Q: What does hybrid DFT (HSE06) give for a substitutional gallium impurity at the aluminum site complexed with a substitutional gallium impurity at the aluminum site in α-Al2O3 (charge -1, spin 1/2, about C1 symmetry, nucleus: Ga with 6 O at 1.86 to 2.12 Å, part of the defect, 2.85 Å from the atom with the most spin) (remark: this charge is never the stable one; the isotropic part lacks core polarization)?
A: The principal ⁶⁹Ga hyperfine value (smallest in size) is 28.1 MHz, the principal ⁶⁹Ga hyperfine value (middle in size) is 28.5 MHz and the principal ⁶⁹Ga hyperfine value (largest in size) is 29.0 MHz.

Task: estimate the hybrid DFT (HSE06) result for a substitutional cadmium impurity at the gallium site complexed with a substitutional oxygen impurity at the phosphorus site in zinc-blende GaP [F-43m, no. 216] (charge -1, spin 1/2, about C3v symmetry, nucleus: Ga with 4 P at 2.36 to 2.37 Å, 3.99 Å from the atom with the most spin, mean of 3 alike) (remark: this charge is never the stable one; probably depends on the cell's size; rough, as it's sensitive to the k-mesh; the isotropic part lacks core polarization).
Answer: principal ⁶⁹Ga hyperfine value (smallest in size) 31.7 MHz, principal ⁶⁹Ga hyperfine value (middle in size) 32.4 MHz and principal ⁶⁹Ga hyperfine value (largest in size) 36.5 MHz